Calculated properties

formula, method, adatom–Al bond length (shortest) at the lowest-barrier diffusion transition state [Å], "adatom z coordinate at the saddle point of the easiest hop, with the clean surface's topmost atom at z = 0 [Å]", magnitude of the adatom's Hirshfeld magnetic moment (spin only) at the easiest hop's transition state [μ_B]
single P adatom on the Al(100) surface, r²SCAN+rVV10, 2.29, 1.68, 0.00